Calculated properties

Q: What does r2SCAN meta-GGA give for Sc substituting for Hf (ScHf) (site 1 of 2) in Hf$_{4}$Zr$_{2}$C$_{5}$ (space group R$\bar{3}$m) (1 out of 12)?
A: The density of states within about 0.4 eV of the Fermi level is 0.320 states/eV per atom.

Q: What does DFT (PBEsol) give for the (001) face of Ni$_{8}$Sb (space group I4/mmm) (slab thickness = 5.4 Å)?
A: The work function is 4.91 eV.

Q: What does HSE06 hybrid DFT give for the (110) surface of YScIn2N4 (space group P4mm) (9.4 Å film)?
A: The electron affinity is 2.61 eV.

Q: What does rVV10 give for a sheet of WSnS$_{2}$Te$_{2}$ (space group Cm) (layer count 1) (remark: doubtful)?
A: The work function is 5.30 eV.

Task: estimate the HSE06 hybrid DFT result for Br substituting for Se (BrSe) (4-fold site) in Mo$_{6}$BiSe$_{8}$ (space group R$\bar{3}$) (1 out of 16) (remark: doubtful: the cells may differ in a second way, such as a distortion that only some of them made, so their differences needn't come from the stated change).
Answer: density of states within about 0.4 eV of the Fermi level 0.260 states/eV per atom

Task: estimate the PET-OMAD-S (machine-learned potential) result for Pt$_{4}$Zn$_{3}$Au (space group Fmm2).
Answer: volume 14.7 Å³ per atom

Task: estimate the r2SCAN meta-GGA result for F substituting for B (site 2 of 6) in Na3B20 (space group P2/m) (1 in 40).
Answer: lattice constant a 5.670 Å, lattice constant b 4.227 Å, lattice constant c 9.754 Å, mean distance from the doped site to its 5 nearest neighbours 2.242 Å and change in volume per atom 2.453 %

Task: estimate the DFT (PBEsol) result for the (101) surface of RhCu2Al3 (space group P4/mmm) (11.4 Å film).
Answer: density of states within about 0.2 eV of the Fermi level 0.334 states/eV per atom